Calculated properties

Formula	Space group	System	Method	Remark	Result
gas-phase dissociation MgCpPh⁺ → MgPh + Cp⁺	-	-	ωB97M-V//ωB97X-D3(BJ)	not checked against measurements	ΔE of dissociation at 0 K 4.18 eV
TiTaN2	I41/amd, #141	Be on the Ta site, ordered alloy	PBEsol on r2SCAN geometries	not checked against measurements	Be impurity formation energy, referenced to bulk Be and bulk Ta 1.05 eV
antipolar orthorhombic (Pbca) Hf0.5Zr0.5O2 with Mg on 3.12% of the cation sites and compensating vacancies on 1.56% of the O sites	-	clamped to the polar phase's (001) plane at +1% biaxial strain, in its own lowest orientation, one quasi-random Zr16Hf15MgO63 cell	HSE06 on r2SCAN+rVV10 geometries	not checked against measurements	energy referenced to the polar Pca21 film -9.0 meV per formula unit
cobalt aluminide (CoAl)	Pm-3m, #221	under uniaxial compression along [111], all other stress components relaxed	r²SCAN	past the first instability in r2SCAN	true stress in compression at 30% strain 413.6 GPa
the reaction Cu(CF3C(O)CC(CF3)O)(cod)* → Cu(cod)* + CF3C(O)CC(CF3)O* on Cu(111)	-	cod: 1,5-cyclooctadiene	harmonic transition-state theory on r2SCAN+rVV10//rev-vdW-DF2	the same calculation in rev-vdW-DF2 missed its lab check on barriers; a lower minimum than the products' lies just after the saddle; no saddle, as the path falls straight to the products	common logarithm of the rate constant of the back reaction in s⁻¹ per site, at 300 °C and unit coverages 12.3
amorphous In-Ga-Zn oxide (In:Ga:Zn = 3:1:1)	-	O atom (of a hydroxyl; neighbours Ga at 1.93 Å (which has 5 O), Ga at 2.11 Å (6 O), In at 2.62 Å (6 O); H at 0.982 Å; 0.98 Å from the defect) at interstitial H (charge +1; as a hydroxyl; nearest metals Ga at 2.4 Å, In at 2.6 Å, Ga at 2.6 Å, In at 2.9 Å and In at 2.9 Å), 1 eV broadening, energy scale calibrated to ZnO's measured peak	r2SCAN with a full core hole	not checked against measurements; a learned potential made the glass	X-ray absorption cross section at the single peak of the oxygen K edge 1.22 Mb
the reaction Sc(Me-amd)3(g) + SiH3CH3(g) → ScSi(s) + 3 C2H4(g) + 6 HCN(g) + 11/2 H2(g) + CH4(g)	-	Me-amd: N,N'-dimethylacetamidinate	r2SCAN+rVV10//rev-vdW-DF2	this method missed its lab check, putting depositions too far uphill	ΔEel for the reaction 15.56 eV; free energy of reaction, ΔGr, at 200 °C and a partial pressure of 1 bar for each gas 4.86 eV; free energy of reaction, ΔGr, at 300 °C and a partial pressure of 1 bar for each gas 2.97 eV; free energy of reaction, ΔGr, at 400 °C and a partial pressure of 1 bar for each gas 1.09 eV
OH-terminated m-HfO2(-111) (terminal OH: 2.3 nm⁻², bridging OH: 2.3 nm⁻²)	-	surface O atom (bonded to 3 Hf, and to Hf of the adsorbate; 1.2 Å below the adsorbate-free surface's top heavy atom) beside the adsorbed product of the step O-Hf(NEtMe)3* + O → O-Hf(NEtMe)2(NMeCHMe)* + OH (earlier: Hf(NEtMe)4 binds at O-H and loses NEtMe as HNEtMe), adsorbate coverage of 0.76 per nm²	HSE06 ΔSCF on r2SCAN+rVV10 geometries	its lab check passed, but had no case like this; the product may have lower forms	O 1s core ionization energy (relative to the vacuum level of the surface with no adsorbate, calibrated using one experimental peak) 535.17 eV; O 1s core-level shift with respect to the substrate line -0.02 eV
Ir atom inserted into amorphous ZrO2	-	q = +1, average of the lowest-energy sites of the cells	r²SCAN	this method missed its lab check; a learned potential made the glass	shortest Ir–X distance (X = any atom) 1.99 Å
organosilica glass (SiCOH) with equimolar CH3 and Si (model composition Si22C22O33H66)	-	reaction Si-CH3 + HBr → Si-Br + CH4 of one molecule with one Si-CH3 bond, a single typical 1.84 Å bond between the attacked Si (bound to 3 O, 1 C) and the leaving C (bound to 3 H, 1 Si, angles to the bond 109°, 112°, 112°)	PBE0-D3(BJ) on r2SCAN+rVV10 geometries	the glass is a bond-switching model	computed supercell bandgap at the Γ point prior to insertion of the molecule 7.60 eV; computed Γ-point electronic gap of the cell in the initial state (molecule in place, not yet reacted) 7.72 eV; computed Γ-point band gap of the cell at the transition state 5.53 eV; computed supercell band gap at Γ in the product state 7.63 eV
a-InGaZnO (In:Ga:Zn = 2:1:3)	-	O atom (bonded to 2 Ga and 1 Zn; 3.17 Å from the defect) at an O vacancy (charge +2; the missing O was bonded to 2 Ga and 1 Zn; nearest metals Ga at 1.4 Å, Zn at 2.2 Å, Ga at 2.5 Å, Zn at 2.7 Å and Zn at 2.8 Å)	r²SCAN	not checked against measurements; a learned potential made the glass; includes a lasting rearrangement of the glass; without the cell's charged background, about 0.2 eV higher per unit of positive charge; with the core hole its sign may differ	O 1s binding energy shift in the initial-state approximation, relative to the O mean in the pristine film 0.21 eV; initial-state ΔBE(O 1s) vs. the same atom without the defect -0.01 eV
Si(100) 2×1 with both atoms of every dimer bearing one I	-	etch step (*Si)2(*SiI)SiI + Br(g) → (*Si)2SiIBr + *SiI• (Br• breaking the Si-Si dimer bond), 1.18 nm^2 surface supercell	r2SCAN+rVV10	includes the strain of a crowded layer; without the halogen atom's spin-orbit coupling	ΔZPE of the transition state relative to the separated reactants 0.00 eV; zero-point correction to the adsorption energy before reaction 0.01 eV
adsorbate-free β-Si3N4(0001)	-	surface Si atom (bonded to 3 N, and to C of the adsorbate; 0.2 Å below the adsorbate-free surface's top heavy atom; one of 3 alike) beside reacted SiMe4 (split into C4H9Si (on Si) and 3 × H (on N)), adsorbate coverage of 0.67 per nm²	r2SCAN+rVV10	the surface is metastable, as it has a lower form; other products may be lower	minimum Si–N bond length 1.70 Å; maximum Si–N bond length 1.82 Å; silicon–carbon bond distance to the adsorbate 1.86 Å
titanium at the coherent heterophase boundary joining the (111) plane of iridium to the (0001) plane of ruthenium	-	area per solute 0.77 nm², surface cell ratio 1:1, relative rotation 0°, residual Ru strain 0.5% / 0.5%	r²SCAN	not checked against measurements; an idealized interface, with no sites tried inside the Ru; the conductor would break within itself first	FS segregation energy on the Ru side of the fracture (reference: substitutional solute in bulk Ir, negative = bound) 2.16 eV
non-polar orthorhombic (Pbcn) HfO2 with N on 3.12% of the anion sites and compensating vacancies on 1.56% of the O sites	-	Hf32O61N2 supercell in its lowest-energy orientation, clamped to the -2% biaxially strained (001) plane of the polar phase	HSE06 on r2SCAN+rVV10 geometries	not checked against measurements	HOMO energy relative to the polar Pca2_1 film, anion-aligned 0.12 eV; conduction-band offset relative to the polar Pca21 film (anion-aligned) -0.20 eV
beta-gallium oxide	-	S-vacancy pair (S(O)–Vac(Ga)), CN(Ga site) = 4 O at 1.84 Å on average, CN(O site) = 3 Ga at 1.87 Å on average, total moment 0 μ_B in the +3 charge state and 1 μ_B in the +2 charge state	DD-r2SCAN	it has rearranged away from the named sites; the same atoms are lower as another defect; one charge is never the lowest (negative U); one vibration describes it poorly; from an extrapolated curve; such values missed their lab check	Huang-Rhys parameter for charge state +2, from the relaxed geometry of charge state +3 66